Calculated properties

Task: estimate the r²SCAN result for Sr$_{2}$Ga$_{2}$O$_{5}$ (C2/m, monoclinic).
Answer: density 5.395 g/cm³, mean distance to the nearest neighbour 1.999 Å, lattice constant a 10.71 Å, lattice constant b 4.005 Å, lattice constant c 5.930 Å and β of the conventional cell 107.2 °

Task: estimate the r²SCAN result for PdNiGa (P4/nmm, tetragonal).
Answer: density 9.727 g/cm³, mean distance to the nearest neighbour 2.436 Å, lattice constant a 3.536 Å, lattice constant c 6.412 Å and mean distance from the Ga site to its 9 nearest neighbours 2.494 Å

Task: estimate the r²SCAN result for GeSi7C8 (F-43m).
Answer: density 3.604 g/cm³, mean distance to the nearest neighbour 1.889 Å, lattice constant a 8.764 Å and mean distance from the Ge site to its 4 nearest neighbours 1.950 Å

Q: What does r²SCAN give for TiW (Cmmm)?
A: The density is 12.02 g/cm³, the mean distance to the nearest neighbour is 2.738 Å, the lattice constant a is 3.167 Å, the lattice constant b is 4.525 Å, the lattice constant c is 4.467 Å and the mean distance from the Ti site to its 8 nearest neighbours is 2.750 Å.